Simulation summary

crystal & case & method & remark & result & lab value \\
\hline
wurtzite GaN & Ga-site As, net spin moment: 1 μB for charge +1, 0 μB for charge 0 & HISS & one charge is never the lowest (negative U); this method missed its lab check & transition level above valence band (+1/0) 2.79 eV; transition level below conduction band (+1/0) 1.26 eV & GaN (P63mc): defect level above the valence band 0.6 eV (for As, donor-like state, approximate value) \\
zinc- and titanium-codoped wurtzite GaN, with 12.5% and 12.5% of cation sites occupied, respectively & fully relaxed, single Ga36Zn6Ti6N48 SQS & GGA-PBEsol & not checked against measurements & static permittivity perpendicular to c (at fixed strain) 11.66; static permittivity along c (at fixed strain) 13.84 & - \\